Calculated properties

crystal	space group	system	method	median mean free path of heat-carrying phonons [nm]	median group velocity v$_g$ of the heat carriers [km s⁻¹]	median lifetime of heat-carrying phonons [ps]
orthorhombic SrMn$_3$(PO$_4$)$_3$	#74	at 600 K	r2SCAN+U	13	3.1	3.4